Computed values

According to the Bethe-Salpeter equation (on r²SCAN's bands), monoclinic Cs2H6TeO6Cl2 in P21/c has a first bright exciton's total oscillator strength of 0.15 per nm³, a singlet–triplet exchange splitting of the lowest exciton of 374.3 meV, a first bright exciton's oscillator strength in its most strongly absorbed polarisation of 0.4 per nm³, a BSE binding energy of the lowest singlet exciton of 1.717 eV, an energy of the first bright exciton relative to the lowest singlet exciton of 368 meV and an energy spacing from the lowest singlet exciton (S1) to the first nondark one of 368 meV.
According to PBEsol, tetragonal AcNiSi3 in I-4m2 has a heat of formation of -0.50 eV per atom.
At the PBEsol level, tetragonal LaRu2P2 in I4/mmm shows a calculated Eg of 0.00 eV. Measurements on LaRu2P2 (I4/mmm) find a band gap of 0 eV (a metal, no gap).
According to HSE06, CrVO4-type InPO4 has a calculated direct band gap of 4.83 eV.